First-principles data

methylated amorphous SiO2 (a model of SiOCH), with 2.8 Si-CH3 and 1.4 OH per nm², carrying the product of O-H* + Ru(C6H6)(chd) → O-Ru(C6H6)(chd·H)*, H2 adsorbed, A = 1.45 nm², P = 10 Pa / transition-state theory on HSE06-D3(BJ)//r2SCAN+rVV10 (remark: not checked against measurements; one patch of a glass that a learned potential made; the slab may have a lower form) / log10 θeq of the intact molecule at 250 °C, neglecting reactions: -7.7